Calculations on RbPbBi (P63mc) with GGA-PBEsol yield a calculated lowest direct bandgap of 0.430 eV.
Calculations on ZrPbO₃ (R3̄c, No. 167) ([11̄00], [0001] shear strain component = +4.5%) with revTPSS yield a directionally averaged hole effective mass (harmonic mean) of 0.742 mₑ, a median ħω of optical transitions of 5.973 eV, a strain energy of 2.695 meV/atom and a τ of 2.245 GPa.
Calculations on AlTaNi₂ (P4/mmm, No. 123) with GGA-PBEsol (remark: without LO-TO splitting) yield a highest optical phonon frequency at Γ of 322 1/cm.
Calculations on CoAuNa₂O₄ (Pm, No. 6) (at 4 GPa) with DD-r2SCANH yield a magnetic moment of 0.00 μB per atom.